First-principles data

| Crystal | System | Functional | Remark | A_iso(¹³⁹La) [MHz] | Axial component T of the ¹³⁹La A-tensor (A∥ = a_iso + 2T) [MHz] |
|---|---|---|---|---|---|
| hexagonal La₂O₃ | Oᵢ-Hᵢ complex, charge 0, spin 1/2, about Cs symmetry, nucleus: La with 7 O at 2.29 to 2.96 Å and 1 H at 2.81 Å, 4.1 Å from the atom with the most spin | PBEsol on HSE06 geometries | this charge is never the stable one; the isotropic part lacks core polarization | 58.1 | 28.8 |